Calculated properties

1. Co2AlSi2 in P-3m1, (0001) surface, slab: large: BEEF-vdW, on RPBE's structures BEEF-vdW-computed energy of adsorption for COOH -0.88 eV, BEEF-vdW-computed energy of adsorption for HCOO -1.20 eV, E_ads(COOH) − E_ads(HCOO) (BEEF-vdW) 0.31 eV
2. Fe₄Si in R3̄m, #166, (011̄5) surface, slab: large: BEEF-vdW, on RPBE's structures BEEF-vdW-computed energy of adsorption for COOH -1.22 eV, BEEF-vdW-computed energy of adsorption for HCOO -1.69 eV, E_ads(COOH) − E_ads(HCOO) (BEEF-vdW) 0.47 eV
3. NiAu8 in I4/mmm, (301) surface, slab: large: BEEF-vdW, on RPBE's structures (remark: relaxed again to a volume 9% larger than its try's) BEEF-vdW-computed energy of adsorption for COOH -0.35 eV, BEEF-vdW-computed energy of adsorption for HCOO -0.68 eV, E_ads(COOH) − E_ads(HCOO) (BEEF-vdW) 0.34 eV